1. A-La₂O₃, O-site vacancy complexed with Hf at the La position, charge -3, spin 1, on the O site with 4 La at a mean 2.39 Å, about Cs symmetry, nucleus: La with 6 O at 2.40 to 3.03 Å, 3.69 Å from the atom with the most spin, mean of 2 alike: HSE06 (remark: hardly checked against measurements for such a metal; the ground state is unsure; the orbital term is left out, and may be large; the isotropic part lacks core polarization) isotropic hyperfine constant a_iso of ¹³⁹La 100 MHz, b(¹³⁹La) (A∥ = a_iso + 2b) 9.32 MHz
2. reaction NH₃* + O* → NH₂* + OH* on Si/Ti-terminated C54-TiSi₂(131) (axes a < b < c): r²SCAN+rVV10//rev-vdW-DF2 (remark: not checked against measurements) energy of reaction with all species adsorbed separately 0.84 eV